DFT results

[vdW-DF3-opt1] Au3Pd (space group P63/mmc): density of states within about 0.2 eV of the Fermi level = 0.316 states/eV per atom
[hybrid DFT (HSE06)] Ta3VW4 (space group P4/mmm): density of states within about 0.2 eV of the Fermi level = 0.671 states/eV per atom
[DFT (r2SCAN)] BY (space group R-3m): density of states within about 0.2 eV of the Fermi level = 0.777 states/eV per atom, mean Fermi velocity = 3.350 10⁵ m/s, Drude plasma energy (mean over directions) = 4.137 eV, Drude plasma energy (in the basal plane) = 4.502 eV, Drude plasma energy (along c) = 3.289 eV, resistivity times mean free path, ρλ (mean over directions) = 11.11 10⁻¹⁶ Ω m²
[optB88-vdW] GaPd (space group Pm-3m): density of states within about 0.2 eV of the Fermi level = 0.332 states/eV per atom, mean Fermi velocity = 8.866 10⁵ m/s
[DFT (LDA)] AgCuLa2 (space group Amm2): density of states within about 0.2 eV of the Fermi level = 0.905 states/eV per atom, mean Fermi velocity = 2.680 10⁵ m/s
[hybrid DFT (HSE06)] Ag4Ti3Zr (space group P4mm): density of states within about 0.2 eV of the Fermi level = 0.463 states/eV per atom
[hybrid DFT (HSE06)] Ir2MgSn2 (space group P-3m1), under biaxial strain of +1.5% in the (11-20) plane: density of states within about 0.2 eV of the Fermi level = 0.316 states/eV per atom, energy relative to the unstrained cell = 6.581 meV/atom, mean in-plane stress, positive in tension = 3.608 GPa
[hybrid DFT (HSE06)] In2GaN2As (space group P3m1): density of states within about 0.2 eV of the Fermi level = 0.066 states/eV per atom